wurtzite zinc oxide, Li at the Zn position, q = -1, without phonon-carrier scattering, orientational average
functional: HSE06 (partly with r2SCAN force constants) + T-matrix and Boltzmann transport
remark: the same calculation in r2SCAN missed its lab check on dopants that give free carriers; the defect's scattering is probably a little low
defect concentration giving Δκ_L/κ_L,0 = −10% at 300 K: 4.6e+19 cm^-3
defect concentration giving Δκ_L/κ_L,0 = −50% at 300 K: 6.2e+20 cm^-3